DFT results

At the LAK level, LiC6 in P6/mmm (r2SCAN structure) shows a G/A (ballistic) across (0001) of 0.311 ×10¹⁵ S/m², a G/A (ballistic) across (10-10) of 0.710 ×10¹⁵ S/m², a G/A (ballistic) across (11-20) of 0.701 ×10¹⁵ S/m² and a G/A (ballistic) across (10-11) of 0.541 ×10¹⁵ S/m².

At the r²SCAN level, Zr2CS MAX phase in P63/mmc (r2SCAN structure) shows a G/A (ballistic) across (0001) of 0.172 ×10¹⁵ S/m², a G/A (ballistic) across (10-10) of 0.285 ×10¹⁵ S/m², a G/A (ballistic) across (11-20) of 0.283 ×10¹⁵ S/m² and a G/A (ballistic) across (10-11) of 0.282 ×10¹⁵ S/m².

According to r²SCAN+SOC, SrNi5P3 in Cmcm (r2SCAN structure, axes a < c < b) has a G/A (ballistic) across (111) of 0.413 ×10¹⁵ S/m².

According to TASK, SrPt3Al2 in P6/mmm (remark: not checked against measurements; the lattice has imaginary phonons at 295 K in one or more functionals) has a G/A (ballistic) across (0001) of 0.784 ×10¹⁵ S/m², a G/A (ballistic) across (10-10) of 0.282 ×10¹⁵ S/m², a G/A (ballistic) across (11-20) of 0.299 ×10¹⁵ S/m², a G/A (ballistic) across (10-11) of 0.669 ×10¹⁵ S/m² and an average Sharvin conductance per unit area over all plane orientations of 0.510 ×10¹⁵ S/m².

At the LAK level, TaNiB2 in Pnma (r2SCAN structure, axes b < a < c) shows a G/A (ballistic) across (111) of 0.348 ×10¹⁵ S/m².

According to r²SCAN+SOC, LuNi2B2C in I4/mmm (r2SCAN structure) has a G/A (ballistic) across (001) of 0.687 ×10¹⁵ S/m², a G/A (ballistic) across (100) of 0.727 ×10¹⁵ S/m², a G/A (ballistic) across (110) of 0.793 ×10¹⁵ S/m², a G/A (ballistic) across (101) of 0.737 ×10¹⁵ S/m² and a G/A (ballistic) across (111) of 0.786 ×10¹⁵ S/m².

At the LAK level, SrCd2 in Imma (r2SCAN structure, axes a < b < c) shows a G/A (ballistic) across (111) of 0.374 ×10¹⁵ S/m².

At the TASK level, NbPd2 in Immm (remark: not checked against measurements) shows a G/A (ballistic) across (001) of 0.594 ×10¹⁵ S/m², a G/A (ballistic) across (100) of 1.04 ×10¹⁵ S/m², a G/A (ballistic) across (010) of 0.901 ×10¹⁵ S/m², a G/A (ballistic) across (110) of 1.01 ×10¹⁵ S/m², a G/A (ballistic) across (101) of 1.02 ×10¹⁵ S/m² and a G/A (ballistic) across (011) of 0.857 ×10¹⁵ S/m².